DFT results

r2SCAN+D3(BJ) gives TaNb3As4O4 (space group Cm) (remark: doubtful: it includes the strain energy of another functional's geometry) an enthalpy of formation of -1.2 eV/atom. PET-OMat-S+D3(BJ) (machine-learned potential) gives tetragonal GeSi4C4Sn (space group I-4) an enthalpy of formation of 0.1 eV/atom.